Simulation summary

compound; symmetry; functional; result
BaZnIrO5; No. 15; r²SCAN; "electron mass (along c) 0.68 m_e; electron mass (normal to the bc plane) 4.9 m_e; electron mass (along b) 7.6 m_e"
YSb3O9; Cmcm; r²SCAN; "electron mass (along a) 0.37 m_e; electron mass (along c) 0.38 m_e; electron mass (along b) 0.39 m_e"
SrMnGe2S6; No. 15; r²SCAN+rVV10; "electron mass (at 12° from c) 2.6 m_e; electron mass (along b) 2.8 m_e; electron mass (at 12° from the normal to the bc plane) 5.9 m_e"
Ca6SbAs3; No. 36; r²SCAN+rVV10; "electron mass (along a) 0.22 m_e; electron mass (along b) 0.50 m_e; electron mass (along c) 0.66 m_e"
SrYInCl6; P-31c; r²SCAN+rVV10; "electron mass (in the ab plane) 2.4 m_e; electron mass (along c) 1.1 m_e"
RbNbB2O6; Pmn21; r²SCAN; "electron mass (along b) 0.79 m_e; electron mass (along c) 1.4 m_e; electron mass (along a) 2.2 m_e"
Na2ZnBr4; No. 62; r²SCAN+rVV10; "electron mass (along c) 0.37 m_e; electron mass (along b) 0.38 m_e; electron mass (along a) 0.42 m_e"
Cu11V6O26; No. 2; r²SCAN; "electron mass (at 34° from c) 21 m_e; electron mass (at 30° from the normal to the bc plane) 30 m_e"
Tl4OF2; I-42m; r²SCAN+rVV10; "electron mass (in the ab plane) 0.21 m_e; electron mass (along c) 0.88 m_e"
AlGeS; No. 166; r²SCAN+rVV10; "electron mass (in the ab plane) 0.48 m_e; electron mass (along c) 0.82 m_e"
RbAgCoCl6; C2; r²SCAN+U+rVV10; "electron mass (along a) 11 m_e; electron mass (along b) 14 m_e"
ZrVO4; No. 65; r²SCAN+U; "electron mass (along a) 0.66 m_e; electron mass (along c) 1.1 m_e"